Calculated properties

formula & symmetry & system & functional & remark & electron affinity [eV] & experiment \\
\hline
(010) BaMnO2Se surface & Cmcm & Se-terminated, with Ba beneath, from the bulk band edges & HSE06 & - & 4.50 & - \\
Ag2FeSnS4 & I-42m & (110) surface, ending in FeSnS2 over Ag2S2, from the bulk band edges & HSE06 & - & 5.43 & - \\
(011) Li3AuS2 surface & Ibam & terminated by a half layer of Li, with S beneath, from the bulk band edges & r²SCAN & - & 2.84 & - \\
(112) Ti2Pt2GaBi surface & I-42d & terminated by a half layer of Ti, with GaBi beneath, from the bulk band edges & HSE06 & - & 3.11 & - \\
(111) α-Ca(BH4)2 surface & Fddd & terminated by a half layer of H, with H beneath, from the bulk band edges & r²SCAN & - & 2.45 & - \\
BaCaFe4O8 & P-31m & (10-10) surface, ending in Fe2O3 over Fe2O3, from the bulk band edges & r2SCAN+U & - & 3.83 & - \\
(21-30) hexagonal NdPO4 surface & - & terminated by O (out of NdPO6), with O, NdP (out of Nd2P2O2), O, 3 O (out of NdPO6), O, O, Nd2P2O (out of Nd2P2O2) and O beneath, from the bulk band edges & r²SCAN & 4f levels left out & 1.83 & - \\
(11-20) Sr4HfO6 surface & R-3c & terminated by 2 Sr, with 2 O beneath, from the bulk band edges & HSE06 & - & -0.57 & - \\
Ba3CaSi2 & Ibam & (110) surface, ending in half a plane of Ba over Ba, from the bulk band edges & r²SCAN & - & 1.78 & - \\
Zn2SnSiAs4 & I-4 & (001) surface, ending in half a plane of As over ZnSi, from the bulk band edges & HSE06 & - & 4.22 & - \\
(20-1) SbSe2 surface & C2/m & Se-terminated, with Se and Sb beneath, from the bulk band edges & HSE06 & - & 4.21 & - \\
(110) Mg3MoN4 surface & Pmn21 & Mg-terminated, with N and Mg beneath, from the bulk band edges & r²SCAN & - & 1.40 & - \\
(100) BiAsS3 surface & Pnma & S-terminated, with As (out of AsS), S, S (out of AsS) and 2 Bi beneath, from the bulk band edges & r2SCAN+rVV10 & - & 5.03 & - \\
(010) alpha′H-Ca2SiO4 surface & Pnma & terminated by a half layer of Ca, with O beneath, from the bulk band edges & r²SCAN & - & 0.03 & - \\
(110) Ca3Al2As4 surface & C2/c & As-terminated, with Al beneath, from the bulk band edges & HSE06 & - & 2.39 & - \\
(110) Ba2CoSi2O7 surface & C2/c & O-terminated, with O and Si beneath, from the bulk band edges & r2SCAN+U & - & 1.35 & - \\
(0001) ZnPdF6 surface & R-3 & terminated by a half layer of Zn, with 3 F beneath, from the bulk band edges & r²SCAN & - & 8.03 & - \\
(101) Zr2Ni2GaBi surface & I-42d & ZrBi-terminated, with Ni and ZrGa beneath, from the bulk band edges & r²SCAN & - & 3.72 & - \\
(241) Ca3MgTe4 surface & Cmmm & terminated by CaMgTe2 (out of Ca3MgTe4), with Ca3MgTe4 beneath, from the bulk band edges & HSE06 & - & 2.94 & - \\
(001) Sr3Fe2O8 surface & C2/m & Sr-terminated, with 2 O beneath, from the bulk band edges & HSE06 & - & 2.68 & - \\
(01-12) PdGeF6 surface & R-3 & F-terminated, with 2 F beneath, from the bulk band edges & HSE06 & - & 5.81 & - \\
(001) Mg2WO5 surface & Cmcm & Mg-terminated, with O beneath, from the bulk band edges & HSE06 & - & 4.20 & - \\
(110) Y4C3 surface & I-43d & terminated by a half layer of C, with C and Y beneath, from the bulk band edges & HSE06 & - & 2.38 & - \\
(010) Sr3NiScO6 surface & C2/c & terminated by 2 Sr, with 2 O beneath, from the bulk band edges & r2SCAN+U & - & 2.22 & - \\
(1-10) SrRuF6 surface & P-1 & F-terminated, with F and F beneath, from the bulk band edges & HSE06 & - & 6.03 & - \\
(10-10) magnetoplumbite-type CaAl12O19 surface & - & terminated by Ca (out of CaAl6O2), with O, a half layer of O, Al6O2 (out of CaAl6O2) and 2 O beneath, from the bulk band edges & HSE06 & - & 1.03 & - \\
Sr2CuO2(CO3) & I4/m & (101) facet, Cu2O2-terminated, with O beneath, from the bulk band edges & HSE06 & - & 2.43 & - \\
(10-14) Mg2SeS surface & R-3m & Mg2SeS-terminated, with Mg2SeS beneath, from the bulk band edges & HSE06 & - & 2.64 & - \\
(10-10) 8H-SiC surface & - & terminated by a half layer of Si2C2, with Si3C3 beneath, from the bulk band edges & r²SCAN & - & 3.93 & SiC (4H, P63mc): electron affinity 3.17 eV \\
(012) BaSbSe2F surface & P-1 & terminated by SbSe (out of SbSe2), with Se (out of SbSe2) and Ba beneath, from the bulk band edges & HSE06 & - & 3.64 & - \\
(100) KAu(IO3)4 surface & C2 & terminated by a half layer of O, with a half layer of O and I beneath, from the bulk band edges & HSE06 & - & 5.16 & - \\
(100) CuTi2O5 surface & C2/c & CuO-terminated, with O beneath, from the bulk band edges & HSE06 & - & 3.75 & - \\